Computed values

Within DFT-PBEsol, La2PtAuZn4 (Amm2) is found to have a density of states within about 0.4 eV of the Fermi level of 0.576 states/eV per atom.
A neutral Al antisite on the Co site in CoNi2AgAl4 (P4/mmm, no. 123) (32-atom host supercell) was studied in DFT-r2SCAN, where its density of states within about 0.4 eV of the Fermi level equals 0.313 states/eV per atom, its spin polarisation near the Fermi level equals -18.54 %, its net spin moment of the cell equals 2.907 μB and its largest spin moment on one atom equals 0.962 μB.